MgHgTe2 [R3m] by r2SCAN → r2SCAN-calculated ε_inf 8.44
monoclinic Sr3La3Zn2RuO12 [No. 8] by r2SCAN (on a learned potential's structures, which DFT didn't relax again where its forces were small, with any size correction from that potential's own relaxations) (remark: here with no correction for the supercell's size) → diffusion barrier of oxygen vacancies along the easiest route 0.76 eV